Simulation summary

With r²SCAN, we obtain for Lu2Zr4Ga3N3 (310) (Cmcm) a γ_surf of 1.54 J/m^2.
Calculations on MgIn2SnN4 (230) (Pmn2_1) with r²SCAN yield a γ_surf of 1.55 J/m^2.